HSE06 predicts that Ga2SSe2 [C2/m] has a calculated Eg of 0.98 eV. r²SCAN gives IrNi3Co4 [P2/m] a total magnetic moment per atom of 1.28 μ_B/atom. SevenNet-l3i5 (machine-learned potential) predicts that SnCaK2O4 [P2/m] has an atomic volume of 15.5 Å3/atom. TASK predicts that a 2D sheet of Nb2S2SeTe (remark: doubtful) has a vacuum work function of 5.75 eV. r²SCAN predicts that Rh3NiAl6 [Amm2] has a D(E) averaged from about 0.2 eV below to about 0.2 eV above EF of 0.436 states/eV per atom. PET-OMat-S (machine-learned potential) predicts that AgInS [R-3m] has a compression modulus of 32 GPa. HSE06+D3 predicts that C20H16Br2 [P-1] (biaxial ε∥ = +1.6%, (001) plane) has an a of 4.530 Å, a cell length b of 7.599 Å, a unit cell dimension c of 12.35 Å, a mass density of 1.670 g/cm3, an average nearest-neighbor distance ⟨dNN⟩ of 1.180 Å and a smallest first-neighbour distance of hydrogen of 1.082 Å. PBEsol gives Mo3Pt3Co2 [Pmm2] (+4.5% shear strain between [001] and [100]) a total magnetic moment per atom of 0.36 μ_B/atom. vdW-DF2 predicts that NbFeF6 [Fm-3m] (opposite spins on successive (111) layers) has a D(E) averaged from about 0.4 eV below to about 0.4 eV above EF of 0.790 states/eV per atom and a largest atomic spin magnetic moment of 3.516 μ_B. CAM-B3LYP gives LaRbCs2F6 [Fm-3m] a calculated Eg of 10.70 eV. LDA gives C6Al2Cl10N2S4 [P-1] (pressurized to 2 GPa) a direction-averaged hole mass mh (harmonic mean) of 2.744 m_0. r2SCAN+D3(BJ) gives V3TiS5Te3 [P3m1] a mass density of 4.966 g/cm3, an average nearest-neighbor distance ⟨dNN⟩ of 2.464 Å, an a of 3.364 Å, a unit cell dimension c of 25.38 Å and an average nearest-neighbor distance at the 3-coordinate Ti site of 2.379 Å. PBEsol gives AlCu6Zr [P4/mmm] a D(E) averaged from about 0.2 eV below to about 0.2 eV above EF of 0.572 states/eV per atom. HSE06 gives Ba2IrPtSe6 [Fm-3m] (remark: doubtful) a D(E) averaged from about 0.2 eV below to about 0.2 eV above EF of 0.746 states/eV per atom. PBEsol gives NiPd3Fe4 [I4/mmm] (biaxial ε∥ = +0.8%, (001) plane) a D(E) averaged from about 0.2 eV below to about 0.2 eV above EF of 0.661 states/eV per atom, an electron spin polarization in an energy window around EF of -56.99 %, a largest atomic spin magnetic moment of 2.828 μ_B, a strain energy of 1.371 meV/atom and a mean biaxial stress (tension positive) of 2.304 GPa. MS-PBEl predicts that Ca2N2S [C2/c] (pressurized to 4 GPa) has a calculated Eg of 0.00 eV. r²SCAN predicts that Bi3MnFeSb3O14 [R-3m] (remark: not the ground state) has a D(E) averaged from about 0.4 eV below to about 0.4 eV above EF of 0.130 states/eV per atom, an electron spin polarization in an energy window around EF of -98.33 % and a largest atomic spin magnetic moment of 4.493 μ_B. r²SCAN gives Nb6MgPd3 [Amm2] a Debye temperature ΘD from the average sound velocity of 323.1 K. DD-PBE0 predicts that Ba3SiS4O [R3m] (at 1.5 GPa) has a calculated lowest direct band-gap energy E_dir of 4.482 eV. BEEF-vdW gives Ca2IrO4 [I4/mmm] an elastic stiffness c33 of 263.0 GPa, an elastic stiffness c44 of 54.65 GPa, a polycrystalline Poisson's ratio ν (Hill average) of 0.339, a longitudinal sound velocity vl (polycrystalline) of 5.899 km/s, a transverse acoustic velocity vT in polycrystalline form of 2.912 km/s and a Debye temperature ΘD from the average sound velocity of 410.3 K. HSE06 gives ZnMgPb2Te4 [Pm] an avg. 1NN shell distance (Te site) of 2.853 Å. PBEsol predicts that PtNi5TaTi [Pmm2] has a ΔEf of -0.44 eV atom⁻¹. r²SCAN predicts that AuAgPd2W2 [Imma] has an atomic volume of 16.0 Å3/atom. r²SCAN predicts that Al2MgP2 [P63/mmc] has an atomic volume of 19.4 Å3/atom.